First-principles data

At the r²SCAN level, an orthorhombic lead cadmium sulfide Pb4CdS5(0 1 0) slab (Immm) (t_film = 11.7 Å) shows a VBM depth below vacuum of 4.5 eV.
According to GGA-PBEsol, tetragonal Zr2InGa2 intermetallic (P4/mbm) has an average DOS within approximately ±0.4 eV of the Fermi level of 0.477 states/eV per atom, an arithmetic mean of the Voigt and Reuss shear moduli of 72.92 GPa, an E_Hill of 181.0 GPa, a c11 of 188.3 GPa, a c12 of 83.25 GPa and a c13 of 83.16 GPa.
At the r²SCAN+rVV10 level, O(i)^{×} in trigonal cesium lithium chromium iodide Cs2LiCrI6 (P-3m1) (supercell size: 30 atoms, reference: pure elements) (remark: doubtful: it includes the strain energy of another functional's geometry) shows a defect formation enthalpy ΔH_f of 1.8 eV.
According to MN12-SX, cubic potassium sodium niobium oxide KNa3Nb4O12 (Im-3m) has a calculated VBM–CBM gap of 3.3 eV.
At the r²SCAN+SOC level, Sb(As) in orthorhombic strontium bismuth arsenide Sr5BiAs2 (Fmmm) (1 of 8 replaced) (remark: doubtful: it includes the strain energy of another functional's geometry) shows a ΔE_sub of 0.5 eV.
According to PET-OMat-S (machine-learned potential), the (100) surface of KMoPO5Cl (P4/nmm) (9.7 Å film) has a γ_surf of 0.4 J m-2.
At the r²SCAN level, Va(Ca)^{×} (8-fold site) in rhombohedral calcium silver germanide Ca4Ag3Ge (R-3m) (supercell size: 32 atoms, reference: pure elements) shows a defect formation enthalpy ΔH_f of 1.5 eV.
At the optB86b-vdW+U level, cubic thallium vanadium chloride Tl2VCl6 (Fm-3m) shows a magnetic moment of 0.1 μB per atom.
As measured, bulk Pd2Bi (B8_1, P63/mmc) has a band gap of 0 eV (a metal, no gap). According to HSEsol, the (10-10) surface of Pd2Bi (P-62m) (13.3 Å film) has a calculated VBM–CBM gap of 0.0 eV.
According to LDA, Zr(Mo) in WC-type MoC (1 of 18 replaced) (remark: doubtful: it includes the strain energy of another functional's geometry) has a ΔE_sub of 0.8 eV.
At the GGA-PBEsol level, a monoclinic Al2Si2O7(0 1 0) slab (P2_1/c) (t_film = 9.3 Å) shows a γ_surf of 1.1 J m-2.
According to N12, a (1 0 0)-oriented surface of tetragonal SrAu2Al2 intermetallic (P4/nmm) (t_film = 6.7 Å) (remark: doubtful: it includes the strain energy of another functional's geometry) has a γ_surf of 1.0 J m-2.
At the HSE level, a (0 1 0)-oriented surface of orthorhombic Sc2Ru3Al intermetallic (Cmmm) (t_film = 19.7 Å) shows an average DOS within approximately ±0.2 eV of the Fermi level of 0.485 states/eV per atom.
According to vdW-DF-cx, La(Sr) in monoclinic SrPt2In2 intermetallic (P2_1/m) (x_La = 12.5%) has an average DOS within approximately ±0.4 eV of the Fermi level of 0.490 states/eV per atom.
According to MACE-MPA-0 (machine-learned potential), monoclinic Te2SeSO8 (Cm) has an average volume per atom of 16 Å³/atom.
At the HISS level, cubic VIr3 intermetallic (Pm-3m) shows an average DOS within approximately ±0.4 eV of the Fermi level of 0.317 states/eV per atom.
According to LDA, Va(Al)^{×} (12-fold site) in tetragonal Ti2CoAl2 intermetallic (I4mm) (supercell size: 25 atoms, reference: pure elements) (remark: doubtful: it includes the strain energy of another functional's geometry) has a defect formation enthalpy ΔH_f of 3.1 eV.
According to HSE, orthorhombic barium scandium oxide Ba2Sc2O5 (Pbam) has a calculated largest spacing between adjacent energy levels near the Fermi level of 4.181 eV and a calculated electronic gap between occupied and empty levels of 4.181 eV.
According to r²SCAN, Va(Ge)^{×} (site 3 of 6) in orthorhombic SnSiGe2 (Pmm2) (supercell size: 32 atoms, reference: pure elements) (remark: doubtful) has a defect formation enthalpy ΔH_f of 2.6 eV.
According to GGA-PBEsol, La2Cu3CdSn4 (P-4m2) has an average volume per atom of 22 Å³/atom.
At the GGA-PBEsol level, cubic cesium thallium manganese chloride Cs2TlMnCl6 (Fm-3m) shows a bulk modulus of 24 GPa.
According to GGA-PBEsol, In4Al2P3SbAs2 (R3) has an E_f of -0.2 eV atom⁻¹.
At the GGA-PBEsol level, Va(Fe)^{×} (next to 6 Co and 6 Fe) in rhombohedral Fe2Co2Pt intermetallic (R3m) (35-atom supercell) shows an average DOS within approximately ±0.4 eV of the Fermi level of 1.085 states/eV per atom, a DOS spin polarization near E_F of -51.11 %, a total spin magnetic moment of the cell of 60 μ_B and a highest spin moment of any atom of 2.736 μ_B.
At the optB88-vdW level, Al(Ga)^{×} in rhombohedral Co3GaAl3 intermetallic (R-3m) (supercell size: 28 atoms, reference: pure elements) (remark: doubtful: it includes the strain energy of another functional's geometry) shows a defect formation enthalpy ΔH_f of -0.5 eV.